DFT results

[r²SCAN] 4H-SiC, pair made of a Si-on-C antisite and a Ga atom occupying a Si lattice site, 4H host, defect with charge 0 and Cs point-group symmetry: average Si–Si bond length over 3 bonds to the defect Si = 2.150 angstrom, net spin magnetic moment = 1 Bohr magnetons